Crystal & Space group & System & Method & Remark & Result \\
\hline
Mn$_{2}$P (manganese phosphide) & P6$_{3}$/mmc, hexagonal & - & vdW-DF-C09 & doubtful: it relaxed to a cell whose proportions differ from the given one's by over 8% & heat of formation -0.26 eV per atom \\
In$_{3}$Al$_{2}$PSb$_{4}$ & C2, monoclinic & (001) in-plane biaxial strain of +3% & HSE06 & - & unit cell dimension a 14.30 Å; unit-cell parameter b 6.438 Å; c-axis length 9.791 Å; mass density 4.830 g/cm³; average distance from each atom to its closest neighbor 2.621 Å; shortest Sb nearest-neighbour distance 2.696 Å \\
Ga$_{2}$AlN$_{2}$P & P6$_{3}$mc, hexagonal & -4.5% uniaxial strain parallel to [1$\bar{1}$00] & r2SCAN+rVV10 & - & unit cell dimension a 3.283 Å; c-axis length 16.95 Å; mass density 4.595 g/cm³; average distance from each atom to its closest neighbor 1.976 Å; shortest Ga nearest-neighbour distance 1.945 Å; distance from Ga to its farthest first-shell neighbor 2.032 Å \\
Ni5Ag2Sn & I4/mmm & on the lattice of Ni5Cu2Sn & vdW-DF-cx & - & density of states within about 0.2 eV of the Fermi energy 0.879 states/eV per atom \\